Simulation summary

formula, symmetry, case, theory, energy relative to the unstrained cell [meV/atom], "uniaxial stress, positive in tension [GPa]"
Ga₂Al₃As₅, Cm, -1.6% uniaxial deformation along [100], DFT (LDA), 2.343, -2.107